Simulation summary

Calculations on orthorhombic FeTaO4 in Pmc2_1, #26 with r²SCAN yield a volume of 12.0 A^3/atom.
Calculations on CuV2O5 in Pmmn with r2SCAN+U yield an E_form of -2.02 eV per atom.
Calculations on rhombohedral CaCd7Al8As8S8 in R3m, #160 with r2SCAN+rVV10 yield a density ρ of 4.32 g/cm^3 and an atomisation energy per atom of 3.62 eV per atom.
With r2SCAN+U+rVV10, we obtain for CrNbO5 in P21/c (remark: the magnetic order is undecided) a max. atomic moment of 0.82 μ_B, a saturation magnetisation μ_0M_s of 0.13 T and a FM stabilisation energy against the most favourable competing order of 0.0 meV per magnetic atom.